DFT results

The point defect Co_{Ni}× in NiCo2Te4 [No. 141] (28-atom supercell, referenced to the pure elements) was studied in HSE (remark: doubtful: it includes the strain energy of another functional's geometry), where its E_f equals 1.55 eV.

Within MACE-MPA-0 (machine-learned potential), the point defect v_{In}× (site 5 of 7) in In7AlP4As4 [No. 6] (32-atom supercell, referenced to the pure elements) is found to have an E_f of 2.52 eV.

A neutral W vacancy (site 3 of 3) in W3Mo [I4/mmm] (32-atom cell, W-rich) was studied in DFT-LDA (remark: doubtful: it includes the strain energy of another functional's geometry), where its E_f equals 4.00 eV.

The point defect Cd_{i}× in MgCd2HgTe4 [No. 121] (40-atom supercell, referenced to the pure elements) was studied in r²SCAN, where its E_f equals 1.91 eV.